Simulation summary

clean platinum (111) surface, reaction Ru(tmm)(CO)3 → C7H5O3Ru* + H* (by C-H scission; Ru(tmm)(CO)3 = tricarbonyl(trimethylenemethane)ruthenium) at a full inhibitor layer of ethanol (bound by EtOH → C2H5O* + ½ H2; 4.2 per nm²), less one molecule per cell,, surface cell area 1.67 nm² by r2SCAN+rVV10 (remark: not checked against measurements) => energy of the transition state with respect to the separated reactants 0.37 eV, activation barrier from the adsorbed state 1.16 eV, inhibitor-induced shift in transition-state energy (inhibited minus uninhibited surface, each at its best site) 3.40 eV, ΔE, separated reactants → adsorbed products -0.12 eV
freestanding (101)-oriented HfO2 thin film 8 cation layers thick, cut from the ferroelectric orthorhombic Pca2_1 phase, polar axis: c, adsorbates: none by r2SCAN+rVV10 (remark: not checked against measurements; it may have no barrier to the lower form; only metastable; the k-mesh can miss a band edge) => ionization energy at the positive polar face 4.12 eV, E_vac − E_VBM at the negative polar surface 6.75 eV, EA (positive polar face) 1.88 eV, EA of the negatively polarized surface 4.51 eV, computed bandgap energy (counting any surface states) 2.23 eV